* shorted metal-ferroelectric-metal structure of Pca2_1 Hf₀.₅Zr₀.₅O₂(001) with Ti-terminated TiN(111) as top and bottom electrodes, 8 cation planes thick, ordered alloy, rock-salt TiN strained to fit the film, abrupt single-domain model, polarization counted from cubic fluorite, with 1 O removed for each outermost cation at its top interface, polarized toward the top interface: TASK on r2SCAN+rVV10 geometries (remark: not checked against measurements; a band edge is near the Fermi level in r2SCAN+rVV10, so carriers may spill into the film; the reference film became distorted at an interface) top-interface CBO shift from the stoichiometric-interface value -0.64 eV
* Ga dangling bond with two As and one O back-bond near the Al₂O₃/cation-terminated In₀.₅Ga₀.₅As(001) interface, site in In₀.₅Ga₀.₅As, distance to interface 2 = 0.3 Å, lower (001) face terminated by cations, next to Al₂O₃: hybrid DFT (HSE06) (remark: one site in one model) total spin moment in charge state 0 1 μB, length of the shortest bond formed by the Ga atom, with O, charge state 0 1.87 Å, partial charge of the gallium atom from intrinsic atomic orbitals, charge state 0 0.43 e, peak single-atom spin from Hirshfeld population analysis, on Ga, in the 0 charge state 0.36 μB
* Si₀.₅Ge₀.₅(100)-(2×1):H (1 H per dimer atom), reaction Si-H* + BCl3 → Si-Cl* + BHCl2, 1.22 nm² slab cell, gas phase at 10 Pa: transition-state theory on rev-vdW-DF2//r2SCAN+rVV10 (remark: this method missed its lab check on sticking probabilities; one random arrangement of the alloy; with estimated vibrations) log10 of the forward rate constant from the adsorbed state (s⁻¹) at 250 °C 6.4
* β-Si₃N₄(0001) surface with initial F and NH coverages of 6.0 and 6.0 nm⁻², respectively, after uptake of 0.7 HF per nm², removal of one surface atom as SiF4(g), A = 1.50 nm² per surface cell: rev-vdW-DF2//r2SCAN+rVV10 (remark: not checked against measurements; an upper bound) ΔE_removal at the most favorable site found, with any ligands drawn from the surface 5.31 eV
* wurtzite cadmium selenide (P6₃mc, No. 186), P(Cd): G0W0@r2SCAN + r2SCAN+rVV10 relaxation energies (remark: spin-orbit coupling matters here, and is left out; not converged with the cell's size; not checked against measurements) E(0/+) - E_VBM 1.79 eV
* antipolar Pbca ZrO₂ co-doped with 6.25% Sc on the cation sublattice and 3.12% F on the anion sublattice, 0 GPa, Zr₃₀Sc₂O₆₂F₂ quasirandom supercell, single configuration: r2SCAN+rVV10 (remark: not checked against measurements) shortest axis of the pseudocubic unit cell 5.030 Å, bpc (apc ≤ bpc ≤ cpc) 5.088 Å, length of the longest pseudocubic cell edge 5.255 Å
* HF-facilitated reaction of water with SiH(SiH₃)₂-SiH₃ (a silicon cluster model) that breaks the Si–Si bond in aqueous solution, explicit solvation by 3 extra waters, 1 molar etchant, direct channel, not via an adduct: PBE0-D3(BJ)/SMD//B3LYP-D4 (remark: this method missed its lab check) reactant-complex free energy at 25 °C, referenced to the free reactants 29.6 kJ/mol, relative free energy of the TS (Si-O formation, Si-Si cleavage and 5 H transfers, separated reactants = 0, 25 °C) 151.3 kJ/mol, G_rel of the product complex (25 °C, reference: infinitely separated reactants) -4.7 kJ/mol
* m-hafnium oxide, Cd(Hf), lowest-energy structure taken separately for each charge: hybrid DFT (HSE06) (remark: not checked against measurements) lowest eigenvalue of the elastic dipole tensor in charge state 0 (positive for lattice expansion) 3.9 eV, P2 (q = 0), elastic dipole tensor eigenvalue with P1 ≤ P2 ≤ P3 (positive for expansion) 11.9 eV, largest principal value of the elastic dipole tensor in charge state 0 (positive for lattice expansion) 15.2 eV
* gas-phase reaction SiI2(CH3)2 → SiI2CH3 + CH3: PBE0-D3(BJ) (remark: not checked against measurements) reaction enthalpy ΔrH at T = 298 K 355.4 kJ/mol, ΔS_reaction (T = 298 K, P = 1 bar) 171 J/(mol K)
* bare C54-TiSi2(001), reaction MoO2Cl2 → MoO2Cl* + Cl* at a full inhibitor layer of aniline (bound by aniline → C6H6N* + H*; 4.5 per nm²), 1.57 nm² cell, gas at 10 Pa: transition-state theory on rev-vdW-DF2//r2SCAN+rVV10 (remark: not checked against measurements; from a constrained structure, not a true saddle; other bonds change too; the product can fall back, so it assumes a further step that takes 1 s; the slab has a lower form; the top may be a constrained point on the way into the layer; with estimated vibrations) log10 of the site-normalized net reaction rate in s⁻¹ at 250 °C, with competing channels neglected -8.1, log10 of the site-normalized net reaction rate in s⁻¹ at 400 °C, with competing channels neglected -9.3, log10 of the site-normalized net reaction rate in s⁻¹ at 550 °C, with competing channels neglected -10.1
* α-cristobalite SiO₂(101) with 4.9 single Si-OH groups per nm², reaction O-Hf(C5H5)(NMe2)2* + H2S → O-Hf(C5H5)(NMe2)(SH)* + HNMe2 (co-reactant's ligand exchange; following O-H* + HfCp(NMe2)3 → O-Hf(C5H5)(NMe2)2* + HNMe2; the grafted Hf is bonded to one O of the surface), lateral cell area of 1.63 nm²: transition-state theory on HSE06-D3(BJ)//r2SCAN+rVV10 (remark: r2SCAN+rVV10 missed its lab check on barriers; a lower path may exist) log10(k/s⁻¹) from the adsorbed state at 300 °C 7.1, log10(k/s⁻¹) from the adsorbed state at 400 °C 7.9
* gaseous LaCl3(NH3)⁻, doublet, anion of: amminetrichlorolanthanum: ωB97X-D3(BJ) maximum bond angle θ(Cl-La-N) 172 degrees
* InGaZnO₄ in a low-density amorphous state at 5.24 g/cm³, Zn atom (neighbours O at 1.92, 1.95 and 2.01 Å; H at 1.79 Å; nearest metal Zn at 2.80 Å; 1.79 Å from the defect) at an O vacancy holding one H (charge +1; as H on metal; the missing O was bonded to 1 In, 1 Ga and 1 Zn; nearest metals Zn at 1.8 Å, In at 2.0 Å, Ga at 2.8 Å, Zn at 3.0 Å and Zn at 3.3 Å): DFT (r2SCAN) (remark: such values missed their lab check; a learned potential made the glass; the structure isn't a minimum in HSE06) ⁶⁷Zn NMR quadrupolar coupling parameter C_Q 17.1 MHz, EFG tensor asymmetry 0.57
* gas-phase dissociative electron attachment e⁻ + HiPr-fmd → (CH3)2CHNCHNH⁻ + iPr, parent molecule: N,N'-diisopropylformamidine: PBE0-D3(BJ)//ωB97X-D3(BJ) (remark: not checked against measurements) thermochemical reaction threshold ΔE(0 K) 1.49 eV
* fragmentation of an isolated H₂NCH₂CH₂NH₂ molecule into NH₂CH₂CH₂⁻ and NH₂ upon electron attachment, parent molecule: ethylenediamine: r2SCAN-D4//ωB97X-D3(BJ) (remark: not checked against measurements) thermochemical reaction threshold ΔE(0 K) 3.22 eV
* amorphous HfO₂ sandwiched between two Ru(0001) electrodes, O atom (bonded to 4 Hf at 2.11 to 2.27 Å; 3.3 Å into the amorphous HfO2 from the electrode's outer plane) in a stack: r2SCAN ΔSCF (remark: atoms' shifts narrowly missed their lab check; one small model of the interface; the stack has a lower, rebuilt form; the shift's zero is unsure by a few tenths of an eV) oxygen 1s binding energy minus its average over the amorphous HfO₂ region 3 to 5.5 Å away from the metal 0.12 eV
* the reaction BC* → B* + C* on Al-terminated γ-TiAl(110): harmonic transition-state theory on rev-vdW-DF2 (remark: this method missed its lab check on barriers) log10 of the rate constant of the forward reaction in s⁻¹ at 200 °C 0.1, log10 of the rate constant of the forward reaction in s⁻¹ at 300 °C 2.4, log10 of the rate constant of the forward reaction in s⁻¹ at 400 °C 4.0, log10 of the site-normalized backward rate constant in s⁻¹ at unit coverages, 300 °C 7.2
* SiH2(NEt2)2 adsorbed on bare Ir(111), non-dissociative adsorption, θ = 0.63 nm⁻²: r2SCAN+rVV10 (remark: at best metastable, as a reacted form is lower in r2SCAN+rVV10) length of the shortest adsorbate-to-surface H-Ir bond 1.89 Å, largest-magnitude change in C-H bond length on adsorption (signed) 0.082 Å, largest-magnitude change in C-N bond length on adsorption (signed) -0.040 Å, largest-magnitude change in Si-N bond length on adsorption (signed) 0.035 Å
* polar orthorhombic (Pca21) ZrO₂ with Gd on 6.25% of the cation sites and compensating vacancies on 1.56% of the O sites, epitaxial constraint: polar phase (001), biaxial strain +1%, orientation of lowest energy for this phase, 1 SQS, Zr₃₀Gd₂O₆₃: DFT-PBEsol (remark: not checked against measurements) energy above the polar Pca2_1 film -5.0 meV per formula unit
* F impurity at the (112̄1) symmetric tilt boundary with [11̄00] tilt axis in hexagonal close-packed Ru, Ru-site substitution, d = 2.0 Å from the GB plane, GB area per solute 0.84 nm²: DFT (r2SCAN) (remark: this method missed its lab check) energy change on moving the solute from a substitutional site in bulk Ru to the segregation site -0.68 eV
* gallium arsenide, Cu(Ga): DD-RSH-CAM (remark: spin-orbit coupling matters here, and is left out; may be too deep; less sure for a partly filled d or f shell; this method missed its lab check) E(−/0) - E_VBM 0.24 eV, E_CBM - E(−/0) 1.33 eV, E(2−/−) - E_VBM 0.66 eV, E_CBM - E(2−/−) 0.91 eV [measured: GaAs (F-43m): defect level above the valence band 240 meV, or 0.24 eV (for Cu, acceptor, one of three levels), defect level above the valence band 0.14 eV (for Cu, acceptor, second of five levels); GaAs (zincblende, F-43m): defect level above the valence band 0.19 eV (for Cu, acceptor)]
* nickel monoaluminide (Pm3̄m, No. 221), Ta(Al): RPBE on r2SCAN geometries (remark: not checked against measurements) Ta impurity formation energy, referenced to bulk Ta and bulk Al 1.21 eV
* amorphous indium zinc oxide with an atomic In:Zn ratio of 2:1, In atom (neighbours O at 2.08, 2.08, 2.10 and 2.24 Å; nearest metal Zn at 3.18 Å; 1.9 Å from the defect) with the most spin in its sphere at an O vacancy (charge +1; the missing O was bonded to 3 In; nearest metals In at 1.9 Å, In at 2.1 Å, In at 2.2 Å, Zn at 3.5 Å and Zn at 3.6 Å): LAK on r2SCAN geometries (remark: a learned potential made the glass; the structure isn't a minimum in HSE06; it may ionize in a larger cell; this form is never the stable one in HSE06) s-orbital spin population in the atom's PAW sphere 0.070 electrons, np↑ − np↓ within the atomic PAW sphere 0.057 electrons, spin-up minus spin-down d occupation in the atom's PAW sphere 0.005 electrons
* elementary step CH₂N* + * → CH₂* + N* on Rh(111): optB88-vdW//rev-vdW-DF2 (remark: the same calculation in rev-vdW-DF2 missed its lab check) ETS − EIS, with the adsorbed reactant as initial state 1.55 eV